Calculated properties

crystal & space group & system & theory & remark & result & observed \\
\hline
Co & P63/mmc & (10-12) surface, unreconstructed, terrace ending in a close pair of planes, vicinal to (10-11), second lowest-energy edge termination in PBEsol, whose least coordinated atom is Co with 7 neighbours & LDA on rescaled PBEsol geometries & not checked against measurements & surface energy 3.30 J/m2 & Co (Fm-3m): mean surface energy = 2.282 J/m² (high temperature, near melting point) \\
antipolar o-HfO2 (100) film (Pbca, freestanding, 6 cation layers thick) & - & orientation given in the axes of a 10.0 × 5.2 × 5.0 Å cell, both faces clean & r2SCAN on r2SCAN+rVV10 geometries & not checked against measurements; it may have no barrier to the lower form; only metastable & surface energy (mean of both faces) 2.11 J/m2; energy relative to the bulk monoclinic (P21/c) phase 621.8 meV per cation; magnitude of the difference between its faces' vacuum levels 0.00 eV & - \\
antipolar o-Hf0.5Zr0.5O2 (100) film (Pbca, freestanding, 6 cation layers thick) & - & hkl referred to a 10.0×5.2×5.1 Å cell, Hf/Zr alternating planes, each face with 1 × (2 N for 3 O) per 27 Å² & one-shot HSE06 on r2SCAN+rVV10 orbitals and geometries & not checked against measurements & surface energy (mean of both faces, relative to the crystal and free NH3 and H2O at 0 K) 4.61 J/m2; energy relative to the bulk monoclinic (P21/c) phase and free NH3 and H2O at 0 K 1326.6 meV per cation; energy of the crystal that it was cut from relative to the bulk monoclinic (P21/c) phase 54.8 meV per cation & - \\
antipolar o-ZrO2 (210) film (Pbca, freestanding, 12 cation layers thick) & - & orientation given in the axes of a 10.1 × 5.3 × 5.1 Å cell, both faces clean & r2SCAN+rVV10 & not checked against measurements & surface energy (mean of both faces) 1.87 J/m2; energy relative to the bulk monoclinic (P21/c) phase 382.0 meV per cation; energy of the crystal that it was cut from relative to the bulk monoclinic (P21/c) phase 21.0 meV per cation; magnitude of the difference between its faces' vacuum levels 0.00 eV & - \\